compound & case & theory & remark & result \\
\hline
the aqueous cleavage of the Si-Si bond of Si(OH)-Si at a corner of a ten-atom cage cut from silicon and capped with H, as on a (111) face (a cluster model of silicon) by water (helped by NH3) & 3 further explicit waters, etchant at 1 mol/L, direct path with no adduct & LC-ωPBE-D3(BJ)/SMD//B3LYP-D4 & this method missed its lab check & activation free energy at 25 °C (largest rise from the reactants or any earlier minimum) 68.0 kJ mol⁻¹; log10 of the pseudo-first-order Eyring rate constant per bond in s⁻¹ at 25 °C and 1 mol/L etchant 0.9 \\
Si–C bond-breaking reaction of SiF₃-CH₂CH₂SiH₃ (a cluster modeling SiC or SiCO) with F⁻ in water & 3 further explicit waters, etchant at 1 mol/L, associative path & LC-ωPBE-D3(BJ)/SMD//B3LYP-D4 & this method missed its lab check & activation free energy at 25 °C (largest rise from the reactants or any earlier minimum, on or off the pathway) 126.9 kJ mol⁻¹; log10 of the pseudo-first-order Eyring rate constant per bond in s⁻¹ at 25 °C and 1 mol/L etchant -9.4 \\
hydrolysis of the Si–C bond of Si(OH)₃-CH₃ (a low-k organosilicate cluster model) in aqueous solution & 2 further explicit waters, in pure water, an alternative to the lowest path found, dissociative path & ωB97M-V/SMD//B3LYP-D4 & this method missed its lab check; rough, as a constrained structure stands in for a saddle & activation free energy at 25 °C (largest rise from the reactants or any earlier minimum) 218.3 kJ mol⁻¹ \\
aqueous cleavage of the Sn-O bond of Sn(CH3)2(OH)-OSn(OH)2CH3 (a cluster model of a tin-oxo resist) by acid hydrolysis with H3O⁺ & 3 further explicit waters, etchant at 1 mol/L, hydrolysis & r2SCAN-D4/SMD//B3LYP-D4 & this method missed its lab check; rough, as its top isn't a saddle; the metal has fewer neighbors than in many solids, so may react far more easily than its film; the metal may hold too few waters; ωB97M-V's barriers on metals are below measured ones; forms with a further bridge, which can be much lower, were left out & activation free energy at 25 °C (largest rise from the reactants or any earlier minimum) 34.8 kJ mol⁻¹; log10 of the pseudo-first-order Eyring rate constant per bond in s⁻¹ at 25 °C and 1 mol/L etchant 6.7 \\
the aqueous cleavage of the Si-Si bond of SiF3-Si(SiH3)(GeH3)2 (a cluster model of SiGe) by F⁻ & 3 further explicit waters, etchant at 1 mol/L, associative path & ωB97M-V/SMD//B3LYP-D4 & this method missed its lab check & activation free energy at 25 °C (largest rise from the reactants or any earlier minimum) 47.8 kJ mol⁻¹; log10 of the pseudo-first-order Eyring rate constant per bond in s⁻¹ at 25 °C and 1 mol/L etchant 4.4 \\
wet-etch step in which HF in water breaks the Si-O bond of the SiO₂ cluster model Si(OH)₂F-OSi(OH)₃ & 1 further explicit water, etchant at 1 mol/L, associative path & ωB97M-V/C-PCM//B3LYP-D4 & this method missed its lab check & activation free energy at 25 °C (largest rise from the reactants or any earlier minimum) 61.1 kJ mol⁻¹; log10 of the pseudo-first-order Eyring rate constant per bond in s⁻¹ at 25 °C and 1 mol/L etchant 2.1 \\
the aqueous cleavage of the In-N bond of In(OH)F(H2O)-NHIn(OH)2(H2O) (a cluster model of InN) by HF & 3 further explicit waters, etchant at 1 mol/L, a path on which the metal first binds the new group & r2SCAN-D4/SMD//B3LYP-D4 & this method missed its lab check; the metal has fewer neighbors than in many solids, so may react far more easily than its film; the metal may hold too few waters; ωB97M-V's barriers on metals are below measured ones; forms with a further bridge, which can be much lower, were left out & activation free energy at 25 °C (largest rise from the reactants or any earlier minimum) 62.5 kJ mol⁻¹; log10 of the pseudo-first-order Eyring rate constant per bond in s⁻¹ at 25 °C and 1 mol/L etchant 1.8 \\
aqueous-phase scission of the tin–oxygen bond in Sn(OH)₃-OSn(OH)₃ (a molecular model for SnO₂) by the HF₂⁻ ion & no further explicit waters, etchant at 1 mol/L, a path on which the metal first binds the new group & PBE0-D3(BJ)/SMD//B3LYP-D4 & this method missed its lab check; the metal has fewer neighbors than in many solids, so may react far more easily than its film; the metal may hold too few waters; with so few waters the barrier may be far off; ωB97M-V's barriers on metals are below measured ones; forms with a further bridge, which can be much lower, were left out & activation free energy at 25 °C (largest rise from the reactants or any earlier minimum) 44.6 kJ mol⁻¹; log10 of the pseudo-first-order Eyring rate constant per bond in s⁻¹ at 25 °C and 1 mol/L etchant 5.0 \\
aqueous H₂O₂/NH₃ oxidation of the edge Si(OH)₂-Si bond on an H-terminated Si10 cage representing Si(100) & 3 further explicit waters, etchant at 1 mol/L, its parts already together, multistep oxidation & ωB97M-V/C-PCM//B3LYP-D4 & this method missed its lab check & activation free energy at 25 °C (largest rise from the reactants or any earlier minimum) 53.9 kJ mol⁻¹; log10 of the Eyring rate constant per bond (s⁻¹) at 25 °C and 1 M preassociated etchant 3.4 \\
aqueous-phase hydrolysis of the Zr-O linkage by water in the ZrF₃-OZr(OH)₃ cluster representing ZrO₂ & 3 further explicit waters, in pure water, hydrolysis & LC-ωPBE-D3(BJ)/SMD//B3LYP-D4 & this method missed its lab check; the metal has fewer neighbors than in many solids, so may react far more easily than its film; the metal may hold too few waters; ωB97M-V's barriers on metals are below measured ones; forms with a further bridge, which can be much lower, were left out & activation free energy at 25 °C (largest rise from the reactants or any earlier minimum) 51.8 kJ mol⁻¹; log10(k_Eyring/s⁻¹) per bond at 25 °C in pure water 3.7 \\
Si-Si bond-breaking attack of HF₂⁻(aq) on the SiF₃-SiH(SiH₃)₂ cluster model of silicon & 3 further explicit waters, etchant at 1 mol/L, associative path & PBE0-D3(BJ)/SMD//B3LYP-D4 & this method missed its lab check & activation free energy at 25 °C (largest rise from the reactants or any earlier minimum) 50.0 kJ mol⁻¹; log10 of the pseudo-first-order Eyring rate constant per bond in s⁻¹ at 25 °C and 1 mol/L etchant 4.0 \\
oxidation of SiH₂(SiH₃)-SiH₃ (a cluster analogue of silicon) at its Si-Si linkage by H₂O₂ plus NH₃ in aqueous media & 3 further explicit waters, etchant at 1 mol/L, its parts already together, an alternative to the lowest path found, multistep oxidation & ωB97M-V/SMD//B3LYP-D4 & this method missed its lab check; rough, as a constrained structure stands in for a saddle & activation free energy at 25 °C (largest rise from the reactants or any earlier minimum) 90.8 kJ mol⁻¹ \\
the aqueous cleavage of the Si-N bond of SiF3-NHSiH3 (a cluster model of silicon nitride) by H3PO4 & 4 further explicit waters, etchant at 1 mol/L, associative path & PBE0-D3(BJ)/SMD//B3LYP-D4 & this method missed its lab check; another path, with a much lower barrier, may be taken instead; ωB97M-V's Si-N barriers are far below those from measured etch rates & activation free energy at 25 °C (largest rise from the reactants or any earlier minimum) 42.6 kJ mol⁻¹; log10 of the pseudo-first-order Eyring rate constant per bond in s⁻¹ at 25 °C and 1 mol/L etchant 5.3 \\
the aqueous cleavage of the Si-N bond of Si(NH2)2(OH)-NH2 (a cluster model of silicon nitride) by two HF & 3 further explicit waters, etchant at 1 mol/L, its parts already together, an alternative to the lowest path found, associative path & ωB97M-V/C-PCM//B3LYP-D4 & this method missed its lab check; ωB97M-V's Si-N barriers are far below those from measured etch rates & activation free energy at 25 °C (largest rise from the reactants or any earlier minimum) 50.0 kJ mol⁻¹ \\
the aqueous cleavage of the Ta-N bond of TaO(OH)2-NHTaO(OH)2 (a cluster model of the oxidised surface of a nitride of Ta) by H2O2 (keeping its O-O bond) & 3 further explicit waters, etchant at 1 mol/L, a path on which the metal first binds the new group & PBE0-D3(BJ)/SMD//B3LYP-D4 & this method missed its lab check; the metal has fewer neighbors than in many solids, so may react far more easily than its film; the metal may hold too few waters; ωB97M-V's barriers on metals are below measured ones; forms with a further bridge, which can be much lower, were left out & activation free energy at 25 °C (largest rise from the reactants or any earlier minimum) 36.4 kJ mol⁻¹; log10 of the pseudo-first-order Eyring rate constant per bond in s⁻¹ at 25 °C and 1 mol/L etchant 6.4 \\
H₂SO₅-induced oxidation in water of the Si–Ge linkage in a SiH₂(OH)–GeH₃ cluster representing SiGe & 3 further explicit waters, etchant at 1 mol/L, its parts already together, multistep oxidation & ωB97M-V/SMD//B3LYP-D4 & this method missed its lab check; a lower path may exist; ωB97M-V's barriers for Ge and SiGe are far above those from measured etch rates & activation free energy at 25 °C (largest rise from the reactants or any earlier minimum) 91.2 kJ mol⁻¹; log10 of the Eyring rate constant per bond (s⁻¹) at 25 °C and 1 M preassociated etchant -3.2 \\
the aqueous cleavage of the Si-N bond of Si(NH2)2(OH)-N(SiH3)2 (a cluster model of silicon nitride) by HF with HCl & 3 further explicit waters, etchant at 1 mol/L, its parts already together, associative path & PBE0-D3(BJ)/SMD//B3LYP-D4 & this method missed its lab check; probably overstates the barrier, as another protonated group would leave first; ωB97M-V's Si-N barriers are far below those from measured etch rates & activation free energy at 25 °C (largest rise from the reactants or any earlier minimum) 53.5 kJ mol⁻¹; log10 of the Eyring rate constant per bond (s⁻¹) at 25 °C and 1 M preassociated etchant 3.4 \\
NH₃-assisted Sn-O hydrolysis step in aqueous etching of SnO₂ (modeled by the Sn(OH)₃-OSn(OH)₃ cluster) & 3 further explicit waters, etchant at 1 mol/L, hydrolysis & ωB97M-V/C-PCM//B3LYP-D4 & this method missed its lab check; the metal has fewer neighbors than in many solids, so may react far more easily than its film; the metal may hold too few waters; ωB97M-V's barriers on metals are below measured ones; forms with a further bridge, which can be much lower, were left out & activation free energy at 25 °C (largest rise from the reactants or any earlier minimum) 45.9 kJ mol⁻¹; log10 of the pseudo-first-order Eyring rate constant per bond in s⁻¹ at 25 °C and 1 mol/L etchant 4.7 \\
aqueous-phase scission of the gallium–nitrogen bond in Ga(OH)F(H₂O)-NHGa(OH)₂(H₂O) (a molecular model for GaN) by the OH⁻ ion & 3 further explicit waters, etchant at 1 mol/L, hydrolysis & r2SCAN-D4/SMD//B3LYP-D4 & this method missed its lab check; the metal has fewer neighbors than in many solids, so may react far more easily than its film; the metal may hold too few waters; ωB97M-V's barriers on metals are below measured ones; forms with a further bridge, which can be much lower, were left out & activation free energy at 25 °C (largest rise from the reactants or any earlier minimum) 52.0 kJ mol⁻¹; log10 of the pseudo-first-order Eyring rate constant per bond in s⁻¹ at 25 °C and 1 mol/L etchant 3.7 \\
scission of the Si-N bond of SiF₃-NHSi(NH₂)₃ (a Si3N4 model cluster) by OH⁻ in aqueous solution & 3 further explicit waters, etchant at 1 mol/L, associative path & r2SCAN-D4/SMD//B3LYP-D4 & this method missed its lab check; ωB97M-V's Si-N barriers are far below those from measured etch rates & activation free energy at 25 °C (largest rise from the reactants or any earlier minimum) 49.0 kJ mol⁻¹; log10 of the pseudo-first-order Eyring rate constant per bond in s⁻¹ at 25 °C and 1 mol/L etchant 4.2 \\
wet-etch reaction in which HF in water breaks the Si-Si bond of silicon modeled as a Si(OH)₃-SiH₂SiH₃ cluster & 3 further explicit waters, etchant at 1 mol/L, associative path & DLPNO-CCSD(T)/CBS//B3LYP-D4 plus ωB97M-V/SMD solvation & this method missed its lab check & activation free energy at 25 °C (largest rise from the reactants or any earlier minimum) 75.2 kJ mol⁻¹; log10 of the pseudo-first-order Eyring rate constant per bond in s⁻¹ at 25 °C and 1 mol/L etchant -0.4 \\
rupture of the Si–O linkage of Si(OH)₃–OSi(CH₃)₃ by aqueous HF, as a cluster model of a silylated oxide or low-k film & 3 further explicit waters, etchant at 1 mol/L, associative path & r2SCAN-D4/SMD//B3LYP-D4 & this method missed its lab check & activation free energy at 25 °C (largest rise from the reactants or any earlier minimum) 53.6 kJ mol⁻¹; log10 of the pseudo-first-order Eyring rate constant per bond in s⁻¹ at 25 °C and 1 mol/L etchant 3.4 \\
aqueous cleavage of the Si-O bond of Si(OH)2-O in the ring Si(OH)2O(SiH2O)4 (a cluster model of SiO2) by HO2⁻ (keeping its O-O bond) & 3 further explicit waters, etchant at 1 mol/L, associative path & ωB97M-V/C-PCM//B3LYP-D4 & this method missed its lab check & activation free energy at 25 °C (largest rise from the reactants or any earlier minimum) 54.6 kJ mol⁻¹; log10 of the pseudo-first-order Eyring rate constant per bond in s⁻¹ at 25 °C and 1 mol/L etchant 3.2 \\
wet-etch step in which HF in water breaks the Sn-O bond of the SnO₂ cluster model Sn(OH)F₂-OSn(OH)₃ & 3 further explicit waters, etchant at 1 mol/L, an alternative to the lowest path found, a path on which the metal first binds the new group & ωB97M-V/C-PCM//B3LYP-D4 & this method missed its lab check; the metal has fewer neighbors than in many solids, so may react far more easily than its film; the metal may hold too few waters; ωB97M-V's barriers on metals are below measured ones; forms with a further bridge, which can be much lower, were left out & activation free energy at 25 °C (largest rise from the reactants or any earlier minimum) 68.3 kJ mol⁻¹ \\